DFT results

Bi2FeAlO6 (space group R3), +1% uniaxial strain along [0001] / SCAN / largest spin moment on one atom 4.066 μB
TiSi₃C₄ (space group P3m1) / GGA-PBEsol / lattice constant a 3.135 Å / lattice constant c 10.31 Å / density 3.408 g/cm³ / mean distance to the nearest neighbour 1.901 Å
Sc₂InGaAl₂N₆ (space group C2) / GGA-PBEsol / lattice constant a 10.17 Å / lattice constant b 9.221 Å / lattice constant c 5.327 Å / density 5.564 g/cm³ / mean distance to the nearest neighbour 2.085 Å / β of the conventional cell 99.69 °
BaAl₂ZrO₆ (space group R32) / r²SCAN / hole mass (harmonic mean over directions) 1.045 m_e
HfZr₂VN₄ (space group Pmm2), magnetic ordering: ferromagnetic / DFT-LDA / net magnetic moment 0.1 μB per atom
Mo2Se3Te (space group Pmm2), -2.25% biaxial strain in the (010) plane, other dimensions held / PBE+D3(BJ) / mean distance to the nearest neighbour 2.545 Å / shortest distance from Se to its first shell of neighbours 2.512 Å / longest distance from Se to its first shell of neighbours 2.526 Å
Cd₂HgS₂Se (space group P3m1) / PET-OMAD-S (machine-learned potential) / shear modulus (Hill average) 14.21 GPa / Young's modulus (Hill average) 39.30 GPa / elastic constant C11 80.58 GPa / elastic constant C12 46.35 GPa / elastic constant C13 40.47 GPa / elastic constant C33 87.71 GPa
ferroelectric LiNbO3 (space group R3c) / PBE0@PBE / calculated smallest direct gap 6.175 eV [lab value: smallest direct gap 3.8 eV (single crystal, optical absorption)]